r2SCAN-D4/SMD//B3LYP-D4 gives aqueous Si–Si bond cleavage in Si(OH)3-SiH3 (a cluster model of silicon) by H2O with the assistance of NH3 (3 additional explicit water molecules, 1 M etchant, associative mechanism) (remark: this method missed its lab check; the change with temperature is unreliable) a log10 of the Eyring rate constant per bond (s⁻¹) at 80 °C and 1 M etchant of 3.4.
ωB97M-V/C-PCM//B3LYP-D4 gives the aqueous cleavage of the Si-H bond of Si(SiH3)(PH2)(OH)-H (a cluster model of silicon with phosphorus) by F⁻ (3 additional explicit water molecules, 1 M etchant, associative mechanism) (remark: this method missed its lab check; the change with temperature is unreliable; rough, as its top isn't a saddle) a log10 of the Eyring rate constant per bond (s⁻¹) at 80 °C and 1 M etchant of 0.2.